Calculated properties

Ga₂ZnS₂TeSe (space group P1)
functional: PET-OMat-S (machine-learned potential)
E_form: -0.60 eV atom⁻¹

NiMo₄Ta₅ (space group P4/mmm)
functional: r²SCAN+rVV10
E_form: -0.17 eV atom⁻¹